Calculated properties

The (101) face of Ag2ZnGeS4 (I-42m, no. 121) was studied in r²SCAN+rVV10, where its surface energy equals 0.60 J m⁻².
InGeTe3 (P-31m, no. 162) was studied in DFT-r2SCAN, where its mean atomic volume equals 33.5 Å^3/atom.
Sb2AsS2 (C2/m) was studied in r²SCAN+D4, where its calculated bandgap energy equals 0.41 eV.
V5C2 (C2/c, no. 15) was studied in r²SCAN with the coupling to phonons, where its electronic specific heat coefficient γ calculated with r2SCAN equals 7.25 mJ/(mol K²).
Ba3CaPd (Cm, no. 8) was studied in DFT-r2SCAN, where its mean atomic volume equals 46.7 Å^3/atom.
Within derived from AMSET without the carriers' screening of phonons (r²SCAN's bands fitted to HSE06's, with spin-orbit coupling), and from the phonons' Boltzmann equation (r²SCAN), Ag2PdO2 (Immm, no. 71) is found to have a p-type zT_max at 600 K with κ_lat extrapolated from 300 K of 0.292.
CaCuAs (P63/mmc, no. 194) was studied in DFT-r2SCAN, where its frequency of the highest optical mode at q = 0 neglecting LO–TO splitting equals 250 1/cm, its lowest optical phonon frequency equals 82 1/cm and its frequency of Ca vibrating in phase with its periodic images equals 168.9 1/cm.
Within DFT-r2SCAN, Cu2Zn (P-3m1, no. 164) is found to have a compression modulus of 140 GPa.
CaNi2Al (Pmma, no. 51) was studied in DFT-r2SCAN, where its density equals 4.55 g/cm3, its energy above the convex hull of competing phases equals 107 meV/atom, its cohesive energy of the solid equals 4.04 eV/atom and its D(EF) equals 0.67 per eV per atom.
Within DFT-r2SCAN, Na2AlRhO4 (C2/m, no. 12) is found to have a G-modulus of 93 GPa and an elastic modulus of 229 GPa.
Within r²SCAN+rVV10, Sn4SeS3 (P-1, no. 2) is found to have a density of 5.34 g/cm3, an energy above the convex hull of competing phases of 4 meV/atom and a cohesive energy of the solid of 3.73 eV/atom.
Within r²SCAN+U, Bi2NiO6 (P-31m, no. 162) is found to have a compression modulus of 127 GPa.